DFT results

compound & space group & functional & remark & DOS within ~0.4 eV of E$_F$ [states/eV per atom] & spin polarization around the Fermi energy [%] & largest local magnetic moment (spin contribution) [μ_B] & experiment \\
\hline
Fe$_3$O$_4$ & Fd$\bar{3}$m & optB86b-vdW & doubtful: the cells may be in different spin or electronic states, so their differences needn't come from the stated change & 0.861 & -91.57 & 3.390 & ordered moment 3.7 μB (powder, for Fe, 298 K, B (octahedral) site, room temperature uncertain) \\
Ag2NiGaF8 & Cmmm & GGA-PBEsol & - & 0.496 & 0.33 & 1.109 & - \\